First-principles data

When Si(CH3)(OC(CH3)(CHC(CH3)(O)))* → SiOC(CH3)(CHC(CH3)(O))* + CH3* on Pt(111) is calculated with rev-vdW-DF2 (remark: the barrier may be too low, as DFT didn't follow the whole path), the C-Si bond length in the transition state (breaking bond) is 2.37 Å, the absolute value of the transition-state imaginary frequency, frozen slab is 51 cm^-1, the transition-state net Bader charge of the adsorbate is 1.16 e and the ZPVE correction to the forward barrier height is -0.05 eV.